Calculated properties

compound; space group; case; method; calculated largest energy gap near the Fermi level [eV]; calculated E_LUMO − E_HOMO [eV]; experiment
tetragonal ordered Mg0.5Zn0.5O; P-4m2; neutral zinc vacancy (V_Zn), 32-atom cell; r2SCAN; 2.504; 0.000; Mg0.5Zn0.5O (alloy): band gap 4.5 eV (film)